DFT results

## porous OSG (SiCOH) network of composition Si<sub>27</sub>C<sub>18</sub>O<sub>45</sub>H<sub>54</sub> with three Si atoms for every two methyl groups, one He atom, diffusion bottleneck in a single cell, its center 3.19 Å from the closest atom of the guest-free glass, closest contact d(He–H) = 3.22 Å
r2SCAN+rVV10 results
remark: not checked against measurements; the glass is a bond-switching model
barrier to permeation (highest point of the easiest path through the glass, relative to the free gas): -0.01 eV
barrier to diffusion (highest point of the easiest path through the glass, relative to the lowest site): 0.02 eV
zero-point correction to the barrier to permeation: 0.01 eV

## clean monoclinic HfO<sub>2</sub>(001) surface, etch step CCl4(g) → CCl3 (near the surface, with no covalent bond to it) + Cl (on 2 Hf), where the CCl3 is held as a cation (CCl4 breaking its C-Cl bond), 1.06 nm^2 surface supercell
transition-state theory on r2SCAN+rVV10 results
remark: not checked against measurements; the surface is metastable, as it has a lower form
log10 of the rate of crossing the barrier in s⁻¹ (from the gas at 1 Torr, per free site, 25 °C): 3.3
log10 of the rate of crossing the barrier in s⁻¹ (from the gas at 1 Torr, per free site, 250 °C): 2.7
log10 of the rate of crossing the barrier in s⁻¹ (from the gas at 1 Torr, per free site, 600 °C): 2.6
log10 of the rate constant of crossing the barrier in s⁻¹ (from the adsorbed state, 25 °C): 3.7
log10 of the rate constant of crossing the barrier in s⁻¹ (from the adsorbed state, 250 °C): 7.6
log10 of the rate constant of crossing the barrier in s⁻¹ (from the adsorbed state, 600 °C): 9.6

## polar Pca2₁ ZrO<sub>2</sub> containing Sc on 6.25% of cation sites together with compensating O-site vacancies on 1.56% of O sites, (111) film, equibiaxial strain +1%, one SQS realization (Zr<sub>30</sub>Sc<sub>2</sub>O<sub>63</sub>), lowest unconstrained path found for polarization switching in 32 f.u.
r²SCAN results
remark: not checked against measurements
switching barrier: 26.6 meV per formula unit

## gas-phase dissociative ionization e⁻ + SiMe2(NC4H8) → SiMe(NC4H8) + CH3⁺ + 2 e⁻, ligand: pyrrolidino
PBE0-D3(BJ)//ωB97X-D3(BJ) results
remark: not checked against measurements
thermochemical threshold energy at 0 K: 12.16 eV

## surface decomposition of MoI<sub>4</sub>* to MoI<sub>3</sub>* + I* on the Si termination of tetragonal-phase MoSi<sub>2</sub>(112)
harmonic transition-state theory on optB88-vdW//rev-vdW-DF2 results
remark: the same calculation in rev-vdW-DF2 missed its lab check on barriers; it probably has a faster way to split; no saddle, as the path falls straight to the products; further bonds break past the saddle
log10 of the forward rate constant in s⁻¹ (200 °C): 12.1
log10 of the forward rate constant in s⁻¹ (300 °C): 12.1
log10 of the forward rate constant in s⁻¹ (400 °C): 12.1
log10 of the backward rate constant in s⁻¹ (300 °C, per site at unit coverages): -3.5
log10 of the reaction probability per collision from the gas (300 °C): 0.0

## non-crystalline Ga-Zn oxide of metal composition Ga:Zn = 1:1, O atom (bonded to 3 Ga; 3.67 Å from the defect) at an O vacancy holding two H (charge 0; as two H on metals; the missing O was bonded to 2 Ga and 1 Zn; nearest metals Ga at 1.8 Å, Zn at 1.9 Å, Ga at 2.2 Å, Zn at 3.2 Å and Ga at 3.2 Å)
HSE06 on r2SCAN geometries results
remark: such values missed their lab check; a learned potential made the glass
quadrupole coupling C_Q of ¹⁷O: 6.34 MHz

## a-SiO<sub>2</sub> surface at a coverage of 4.1 Si-CH<sub>3</sub> nm⁻², etch step (*O)3Si(CH3) + HF(g) + NH3(g) → (*O)3SiF + CH4(g) + NH3(g) (HF replacing CH3, with NH3 as the proton's relay), Si site, reactant r(Si-O) = 1.61, 1.64, 1.66 Å and r(Si-C) = 1.84 Å, rupture of the 1.84 Å bond, A<sub>cell</sub> = 1.45 nm²
RPBE//r2SCAN+rVV10 results
remark: r2SCAN+rVV10 missed its lab check on barriers; a higher saddle may lie on the way; may include the release of crowding strain; one patch of a glass that a learned potential made; one site of one small amorphous model; the saddle covers only a later part of the step
activation barrier (from the adsorbed state): 1.91 eV
transition-state energy (relative to the separated reactants): 1.30 eV

## bare W(110) surface, reaction [C4H10O3Si]H* + MoCl5 → [C4H10O3Si]MoCl4* + HCl at a full inhibitor layer of butyltrihydroxysilane (bound by Si(nBu)(OH)3 → SiC4H11O3* + ½ H2; 5.4 per nm²), A = 1.48 nm², P = 10 Pa
transition-state theory on rev-vdW-DF2//r2SCAN+rVV10 results
remark: not checked against measurements; each molecule is taken to wait as the bound ion; from a constrained structure, not a true saddle; with estimated vibrations
log10 of the reaction probability per collision (400 °C): -13.5

## cyclo[CCHCHCHCHCH]_ads → cyclo[CCCHCHCHCH]_ads + H_ads at the rhodium (211) surface
optB88-vdW//rev-vdW-DF2 results
remark: the same calculation in rev-vdW-DF2 missed its lab check
activation barrier from the adsorbed reactant: 0.81 eV

## one W atom on free-standing graphene with a divacancy whose 4 rim atoms are replaced by N and O in turn
HSE06+rVV10 on r2SCAN+rVV10 geometries results
remark: not checked against measurements; a trap on the path costs more to leave; assumes that the spin changes freely; leaving the opening costs more
barrier to pass through the sheet from where it lands: 2.34 eV

## the reaction CCHCHCHCH(C)O* → CHCHCHC* + CCHO* on Ru(10-11)
rev-vdW-DF2 results
remark: this method missed its lab check
activation barrier from the adsorbed reactant: 0.41 eV

## single Li atom on freestanding monolayer h-BN with a tetravacancy (one B and its three nearest neighbours missing), initial adsorption site, periodic layer of 68 atoms per supercell
HSE06+rVV10 on r2SCAN+rVV10 geometries results
highest filled level relative to the vacuum (on the atom's side): -3.06 eV
lowest empty level relative to the vacuum (on the atom's side): -2.11 eV